Cd2ZrF8 (I-42m) was studied in r2SCAN shifted to the HSE06 gap, where its direct absorption onset at α = 1 μm⁻¹ equals 7.43 eV, its calculated onset energy in excess of the band gap E_g equals 0.57 eV, its direct absorption onset at α = 10 μm⁻¹ equals 7.96 eV, its direct absorption coefficient at 589 nm equals 0.00 per μm and its ideal solar conversion efficiency of a 0.5 micron thick PV cell without phonon-assisted absorption equals 0.0 %. CaInAl (P-6m2) was studied in r2SCAN meta-GGA, where its formation energy equals -0.39 eV per atom.